First-principles data

[r²SCAN] Sc2Te3 (scandium(III) telluride) (space group C2/c), at a pressure of 6 GPa: lowest zone-center optical phonon frequency (negative if imaginary) = 46.84 cm⁻¹